HSE06 on r2SCAN geometries predicts that a Zn atom (bonded to 3 O; 3.21 Å from the defect) at an O vacancy (charge 0; the missing O was bonded to 1 In and 2 Ga; nearest metals Ga at 1.5 Å, In at 1.9 Å, Ga at 2.7 Å, Zn at 3.2 Å and Zn at 3.3 Å) in InGaZnO4 (amorphous, low density, 4.75 g/cm³) (remark: such values missed their lab check; a learned potential made the glass) has a ⁶⁷Zn NMR quadrupolar coupling parameter C_Q of 52.6 MHz.